Computed values

Task: estimate the DFT-PBEsol result for orthorhombic Pt₄Ce₃Ge₂Si₂ (space group Immm).
Answer: computed band gap 0.00 eV

Q: What does DFT-HSE06 give for hexagonal AlLa₆Te₂(101̄0) surface (space group P6̄2m) (7.5 Å thin film)?
A: The computed band gap is 0.00 eV.

Task: estimate the HSE06+D3 result for TiZrS4 (space group C2/c).
Answer: computed band gap 1.22 eV

Q: What does DFT-r2SCAN give for hexagonal VCsCl₃(112̄0) surface (space group P6₃/mmc) (10.8 Å thin film) (remark: not the ground state)?
A: The computed band gap is 0.92 eV.

Task: estimate the DFT-r2SCAN result for a sheet of monoclinic NbZrSe₄ (space group P2/m) (thickness of 2 layers).
Answer: computed band gap 0.00 eV

Task: estimate the DFT-PBEsol result for rhombohedral Cu₃Pt₃Co(112̄0) surface (space group R3m) (4.0 Å thin film).
Answer: computed band gap 0.00 eV

Task: estimate the r2SCAN+D3(BJ) result for a sheet of orthorhombic ZnSn₂O₃ (space group Pmmn) (1L).
Answer: computed band gap 3.10 eV

Q: What does DFT-PBEsol give for SrAlGa5 (space group P4mm)?
A: The computed band gap is 0.00 eV.

Q: What does M06-HF give for cubic BiIrS (space group P2₁3)?
A: The computed band gap is 5.70 eV.

Task: estimate the N12-SX result for tetragonal ZnHgSe₂(110) surface (space group I4̄2d) (6.3 Å thin film).
Answer: computed band gap 2.07 eV

Q: What does HSE12 give for a (010) film of Sn₂SrSe₃ (slab thickness of about 11 Å, indexed in the ordered cell, Se atoms nearest the surface replaced with S)?
A: The computed band gap is 1.60 eV.

Q: What does DFT-HSE06 give for monoclinic W₂P₃(100) surface (space group C2/m) (10.4 Å thin film)?
A: The computed band gap is 0.00 eV.